DFT results

We ran PW91 on LaFe2P2 (I4/mmm) and found that its near-Fermi-level density of states (DOS, window half-width ≈ 0.2 eV) is 0.698 states/eV per atom.

When AlP (Fm-3m, No. 225) (keeping the AlAs lattice) is calculated with r2SCAN, the near-Fermi-level density of states (DOS, window half-width ≈ 0.2 eV) is 0.355 states/eV per atom and the ⟨vF⟩ is 6.153 10⁵ m/s.

When L21 Ni2CuSn is calculated with PBEsol, the near-Fermi-level density of states (DOS, window half-width ≈ 0.2 eV) is 0.533 states/eV per atom and the ⟨vF⟩ is 6.305 10⁵ m/s.

When CuRuCoNi (F-43m, No. 216) is calculated with LDA (VWN), the near-Fermi-level density of states (DOS, window half-width ≈ 0.2 eV) is 1.977 states/eV per atom, the ⟨vF⟩ is 1.207 10⁵ m/s, the spin polarisation of the electronic states near the Fermi level is -7.13 % and the highest spin magnetic moment among all atomic sites is 1.663 μB.